First-principles data

Compound & Space group & Theory & Result \\
\hline
orthorhombic ScV$_2$O$_6$ & Pnc2 & r²SCAN+U & calculated minimum direct band gap 1.15 eV \\
monoclinic Mn$_2$Fe$_3$Ga$_3$ & Cm & r²SCAN & shear modulus G 48 GPa; Young modulus 127 GPa \\
RaHfO3 & Pm-3m & r²SCAN & compression modulus 168 GPa \\
monoclinic SrMg$_2$Ga$_2$N$_4$ & C2/m & r²SCAN & net magnetic moment μ 0.00 μB per atom \\
tetragonal Ca$_8$Bi$_4$H$_2$O & I4/mmm & r²SCAN+rVV10 & formation enthalpy -1.33 eV atom⁻¹ \\
orthorhombic Ca$_2$SbF & Pmmn & HSE & calculated energy gap 1.57 eV \\
As16S17 & P1 & r²SCAN & shear modulus G 3 GPa; Young modulus 8 GPa \\
trigonal SrMnSeO$_6$ & P312 & r²SCAN+U & maximum local moment m$_{max}$ 2.58 μB; μ_0M_s 0.00 T; energy of the lowest non-ferromagnetic order relative to the ferromagnetic state -1 meV per magnetic atom \\